| Formula | Space group | System | Functional | Remark | Result |
|---|---|---|---|---|---|
| Si0.5Ge0.5(100)-(2×1), with one Cl on each dimer atom | - | etch step (*Ge)2GeCl2 → the surface without it + GeCl2(g) (GeCl2 leaving; once the site has reacted with 1 Cl2), at a site where one Ge atom starts bonded to Cl at 2.14, Cl at 2.25, Ge at 2.43, Ge at 2.53 Å, 1.22 nm² cell | HSE06-D3(BJ)//r2SCAN+rVV10 with a ωB97M-V cluster correction | r2SCAN+rVV10 missed its lab check on barriers; a lower path may exist; includes the strain of a crowded layer; one random arrangement of the alloy | activation barrier (from the start of the path) 1.05 eV; reverse barrier (from an intermediate) 1.06 eV; overall barrier (largest rise from any state to a later one, desorption included) 1.05 eV |
| Ga–P bond cleavage in GaCl₂(H₂O)-PH₂ (a cluster model of GaP) by HF in aqueous solution | - | 3 further explicit waters, etchant at 1 mol/L, a path on which the metal first binds the new group | PBE0-D3(BJ)/SMD//B3LYP-D4 | this method missed its lab check; includes the metal's uptake of water; the metal may hold too few waters | Gibbs energy of the reactant complex relative to the separated reactants (25 °C) 1.0 kJ/mol; Gibbs energy of the first transition state relative to the separated reactants (Ga-F forms and H transfer, 25 °C) 25.9 kJ/mol; Gibbs energy of the first intermediate relative to the separated reactants (with the bond whole and a new group other than water on the metal, 25 °C) -3.4 kJ/mol; Gibbs energy of the second transition state relative to the separated reactants (H transfer, 25 °C) 30.5 kJ/mol; Gibbs energy of the second intermediate relative to the separated reactants (with the bond whole and a new group other than water on the metal, 25 °C) -0.3 kJ/mol; Gibbs energy of the product complex relative to the separated reactants (25 °C) -14.1 kJ/mol |
| MeOH adsorbed on amorphous HfO2 with 6.7 F per nm² | - | coverage 0.84 per nm², intact | r2SCAN+rVV10 | one small patch, and a learned potential made the glass; the surface is metastable, as it has a lower form; a bond of the surface opens | deformation energy of the surface 0.33 eV; deformation energy of the adsorbate 0.05 eV; interaction energy of the deformed adsorbate and surface -1.90 eV; nonlocal dispersion term of the adsorption energy -0.17 eV; zero-point energy change on adsorption 0.08 eV; highest harmonic wavenumber of the adsorbate 3402 cm-1 |
| inward migration of N at the C54-TiSi₂(111) surface with Si termination | - | axes a < b < c, the most weakly bound atom of an adsorbed layer of 4.4 N atoms/nm² (3 per cell), with the others left on the surface, from its most stable site on the surface to that up to 2.15 Å deep | rev-vdW-DF2 + harmonic transition-state theory | not checked against measurements; the clean surface is partly reconstructed | log10 of the rate constant in s⁻¹ (200 °C) -2.3; log10 of the rate constant in s⁻¹ (300 °C) 0.3; log10 of the rate constant in s⁻¹ (400 °C) 2.2 |
| alpha-alumina | R3̄c | Cl(O)–V(Al), charge -1, spin 1/2, about C1 symmetry, nucleus: Cl with 3 Al at 2.18 to 2.37 Å, part of the defect, 2.63 Å from the atom with the most spin | HSE06 | the isotropic part lacks core polarization; in a test radical the isotropic part was over 25% off the all-electron value | isotropic ³⁵Cl hyperfine coupling a 41.6 MHz; axial ³⁵Cl hyperfine coupling b (A∥ = a + 2b) 12.4 MHz |
| amorphous multicomponent oxide with In, Ga and Zn cations in a mole ratio of 1:1:2 | - | Zn atom (bonded to 4 O; 3.88 Å from the defect) at an O vacancy (charge +2; the missing O was bonded to 1 In and 2 Ga; nearest metals In at 2.2 Å, Ga at 3.0 Å, Ga at 3.0 Å, Zn at 3.1 Å and Ga at 3.4 Å) | HSE06 on r2SCAN geometries | such values missed their lab check; a learned potential made the glass | quadrupole coupling C_Q of ⁶⁷Zn -26.2 MHz |
| pre-reactive complex of HF and Si(O)(OSiH₃)₂ leading to SiF(OH)(OSiH₃)₂ in the gas phase | - | singlet; second reactant: a molecular model of a silanone, which is an Si=O; surface modeled: silica | r2SCAN-D4//ωB97X-D3(BJ) | not checked against measurements | enthalpy at 298 K relative to the separated reactants -59.4 kJ/mol |
| CH₃C(N)NC(CH₂)CHO* → CH₃C(N)NC(CH₂)CO* + H* on Cu(111) | - | - | RPBE//rev-vdW-DF2 | not checked against measurements | reaction energy (each species adsorbed separately) 0.49 eV |
| MgCu2-type Al₂La | - | (110) top surface, current in that plane and perpendicular to [1-10], single crystal with fully diffuse surfaces | r2SCAN + a Boltzmann size-effect model | not checked against measurements; its bulk resistivity comes from a calculation that missed its lab check | thin-film resistivity at 295 K (5 nm thick) 69.1 μΩ cm; thin-film resistivity at 295 K (10 nm thick) 60.2 μΩ cm; thin-film resistivity at 295 K (20 nm thick) 55.6 μΩ cm |
| O2 adsorbed on Si-terminated IrSi(011) (axes b < a < c) | - | - | detailed balance with unit sticking on rev-vdW-DF2 | this method missed its lab check on binding energies; some starts fell apart, so it may be short-lived | log10 of the desorption rate constant in s⁻¹ (200 °C) -6.8; log10 of the desorption rate constant in s⁻¹ (300 °C) -2.8; log10 of the desorption rate constant in s⁻¹ (400 °C) 0.0 |
| chlorine-covered silicon (001) 2×1 surface | - | reaction Ge2H6(g) + Cl* → GeH3* + GeH3Cl(g) (exchange with a surface group; the two bonds swap partners) at a surface Si atom, 2.36 nm² cell | HSE06-D3(BJ)//r2SCAN+rVV10 | not checked against measurements | activation barrier (from the adsorbed state) 2.37 eV; transition-state energy (relative to the separated reactants) 2.06 eV |
| bare cubic TaN(100), distorted | - | Cl atom (bonded to Al) of intact adsorbed AlCl3, coverage 0.65 per nm² | PBEsol ΔSCF on r2SCAN+rVV10 geometries | its lab check passed, but had no case like this; the thin slab distorts; the surface is metastable, as it has a lower form; the slab is probably too thin, so it may be 0.4 eV off | core-level Cl 2p3/2 binding energy (from the Fermi level, calibrated to one measured line) 200.16 eV |
| SiBr₄ adsorbate on the silicon-terminated (112) face of tetragonal-phase MoSi₂ | - | - | rev-vdW-DF2 | this method missed its lab check on binding energies | harmonic free energy of adsorption at 10 Pa (200 °C) 0.74 eV; harmonic free energy of adsorption at 10 Pa (300 °C) 0.99 eV; harmonic free energy of adsorption at 10 Pa (400 °C) 1.24 eV |
| gas-phase reaction AsH2(vinyl) → AsH + C2H4 | - | - | PBE0-D3(BJ) | not checked against measurements | reaction enthalpy at 298 K 131.6 kJ/mol; reaction entropy at 298 K and 1 bar 133 J/(mol K) |
| amorphous Ga-Zn-O with Ga:Zn = 1:1 | - | O atom (bonded to 2 Ga and 1 Zn; to 2 Ga and 2 Zn without the defect; 3.83 Å from the defect) at interstitial H (charge +1; as a hydroxyl; nearest metals Ga at 2.4 Å, Ga at 2.4 Å, Ga at 2.9 Å, Ga at 3.1 Å and Ga at 3.7 Å) | LAK on r2SCAN geometries | such values missed their lab check; a learned potential made the glass | quadrupole coupling C_Q of ¹⁷O 3.50 MHz |
| ZnEt2 adsorbed on Ru(0001), with a quarter layer of O in hcp hollows (2×2) | - | coverage 0.57 per nm², intact | rev-vdW-DF2 | at best metastable, as a reacted form is lower in r2SCAN+rVV10 | shortest bond from adsorbate H to surface Ru 1.95 Å |
| Sr₃Au₂ | R3̄ | r2SCAN structure | LAK + Boltzmann transport with a constant relaxation time | the same calculation in r2SCAN missed its lab check on Hall coefficients for a constant mean free path; the mean Hall coefficient's sign depends on the scattering that is assumed | ordinary weak-field Hall coefficient at 295 K (negative if electron-like) (field along a) -5.62 ×10⁻¹⁰ m³/C; ordinary weak-field Hall coefficient at 295 K (negative if electron-like) (field along c) -1.03 ×10⁻¹⁰ m³/C; ordinary weak-field Hall coefficient at 295 K (negative if electron-like) (averaged over directions) -4.09 ×10⁻¹⁰ m³/C |
| diamond (carbon) | - | Ni(C) center | DD-RSH-CAM | this method missed its lab check on levels | zero phonon line (electron capture at charge 0) 3.35 eV; relaxation energy (electron capture at charge 0) 0.17 eV; mean phonon energy (electron capture at charge 0) 113 meV; lower bound on the Huang Rhys factor (electron capture at charge 0) 1.5; classical barrier to nonradiative capture (electron capture at charge 0) 14.89 eV; emission peak if radiative (electron capture at charge 0) 3.18 eV |
| amorphous multicomponent oxide with In, Ga and Zn cations in a mole ratio of 1:3:2 | - | O atom (bonded to 1 In and 3 Zn; 2.38 Å from the defect) at interstitial H (charge +1; as a hydroxyl; nearest metals Ga at 2.4 Å, Zn at 2.5 Å, Zn at 2.8 Å, Zn at 2.9 Å and Zn at 2.9 Å) | r2SCAN | not checked against measurements; a learned potential made the glass; without the cell's charged background, about 0.2 eV higher per unit of positive charge; with the core hole its sign may differ | initial-state O 1s binding-energy shift (relative to its element's mean in the defect-free film) -0.15 eV; initial-state O 1s binding-energy shift (relative to the same atom without the defect) 0.18 eV |
| CNH(ads) → CN(ads) + H(ads) on Si-terminated Mo₃Si(110) | - | - | rev-vdW-DF2 | this method missed its lab check | activation barrier from the adsorbed reactant 0.90 eV |
| bare Pt(111) | - | reaction Hf(NMe2)4 → Hf(NMe2)3* + NMe2* (Hf(NMe2)4 = tetrakis(dimethylamido)hafnium) at a full inhibitor layer of butanethiol (bound by BuSH → C4H9S* + ½ H2; 5.4 per nm²), less one molecule per cell,, 1.67 nm² cell, gas at 10 Pa | transition-state theory on optB88-vdW//r2SCAN+rVV10 | not checked against measurements; a surface atom is drawn up, over an unknown barrier; an unconfirmed saddle; the inhibitors move aside, over an unknown barrier; with estimated vibrations | log10 of the rate constant of the reaction from the adsorbed state in s⁻¹ (250 °C) -18.8 |
| the Σ11 (113)[1-10] symmetric tilt grain boundary in bcc Nb | - | - | RPBE | not checked against measurements | work of separation 3.41 J/m² |
| the gas-phase dissociation InH3(PMe3)⁺ (in loosely held pieces) → InH2(PMe3) + H⁺ | - | - | ωB97M-V//ωB97X-D3(BJ) | not checked against measurements | dissociation energy at 0 K 9.68 eV |
| amorphous InGaZnO4 (cooled at 270 K/ps) | - | Ga atom (bonded to 5 O; 3.94 Å from the defect) at an O vacancy (charge +2; the missing O was bonded to 1 Ga and 2 Zn; nearest metals Ga at 2.0 Å, Ga at 3.0 Å, Zn at 3.0 Å, Zn at 3.0 Å and Ga at 3.1 Å) | HSE06 on r2SCAN geometries | such values missed their lab check; a learned potential made the glass; includes a lasting rearrangement of the glass | quadrupole coupling C_Q of ⁷¹Ga -19.4 MHz |
| the reaction Sc(CH3)Br2* + H* → ScBr2* + CH4* on Al/Sc-terminated Al3Sc(111) | - | - | r2SCAN+rVV10//rev-vdW-DF2 | the same calculation in rev-vdW-DF2 missed its lab check; the saddle is only one stage's, and another may be higher; DFT didn't follow the whole path | activation barrier from the separately adsorbed reactants 0.89 eV |
| Si₃Ge:P (host space group P-4m2, [P] = 1.9×10²⁰ cm⁻³, 1.56% of Ge sites) | - | ordered alloy, periodic array of neutral dopants, at the undoped r2SCAN lattice, no spin-orbit coupling | TASK on r2SCAN geometries | not checked against measurements | band velocity relative to the undoped band's (corrected for the array's band folding, at the Fermi surface) 0.99; spectral weight kept by the unfolded band (at the Fermi surface) 96 %; share of the band on P (at the Fermi surface) 1.8 %; share of the band on the replaced atom before doping (at the Fermi surface) 0.6 % |
| the gas-phase reaction Cu(mmp) → Cu + mmp | - | mmp: 1-methoxy-2-methyl-2-propoxo | ωB97M-V//PBE0-D3(BJ) | not checked against measurements | bond dissociation enthalpy at 298 K 279.9 kJ/mol; Gibbs energy of reaction at 298 K and 1 bar 241 kJ/mol; Gibbs energy of reaction at 500 K and 1 bar 213 kJ/mol; Gibbs energy of reaction at 700 K and 1 bar 185 kJ/mol |
| MoHO₂Br* → MoO₂Br* + H* on Mo(110) | - | - | RPBE//rev-vdW-DF2 | this method puts whole depositions too far uphill | reaction energy (each species adsorbed separately) -0.25 eV |
| hydroxylated m-ZrO₂(1̄11), bridging OH coverage 4.5 nm⁻² | - | reaction C2H3O2* + H2O → AcOH + OH* at a full inhibitor layer of acetic acid (bound by AcOH + OH* → C2H3O2* + H2O; 4.5 per nm²), 1.33 nm² cell | optB88-vdW//r2SCAN+rVV10 | r2SCAN+rVV10 missed its lab check on layers' densities and losses; a higher saddle may lie on the way; the saddle may be that of another motion | activation barrier (from the adsorbed state) 1.38 eV; transition-state energy (relative to the separated reactants) 0.21 eV |
| gas-phase electron-impact dissociative ionization VF + e⁻ → F⁺ + V + 2e⁻ | - | - | B2GP-PLYP-D3(BJ)//ωB97X-D3(BJ) | not checked against measurements; a ground state's spin is unsure | thermochemical threshold energy at 0 K 22.84 eV |
| w-CoO(0001) with a bridging OH density of 5.7 × 10¹⁴ cm⁻² (Co native oxide model) | - | reaction O-H* + HfCl4 → O-HfCl3* + HCl at a full inhibitor layer of butanethiol (bound by BuSH + OH* → C4H9S* + H2O; 5.7 per nm²), less one molecule per cell,, 1.40 nm² cell, gas at 10 Pa | transition-state theory on HSE06-D3(BJ)//r2SCAN+rVV10 | not checked against measurements; from a constrained structure, not a true saddle; the top may be a constrained point on the way into the layer; with estimated vibrations | log10 of the net rate per site in s⁻¹, ignoring competing reactions (150 °C) -3.2; log10 of the net rate per site in s⁻¹, ignoring competing reactions (250 °C) -2.5; log10 of the net rate per site in s⁻¹, ignoring competing reactions (350 °C) -2.1 |
| an intermediate of the gas-phase ligand exchange CuCl + AlH(CH3)2 → CuH + Al(CH3)2Cl | - | singlet, with both the old and the new bonds | r2SCAN-D4//ωB97X-D3(BJ) | not checked against measurements | enthalpy at 298 K relative to the separated reactants -201.8 kJ/mol |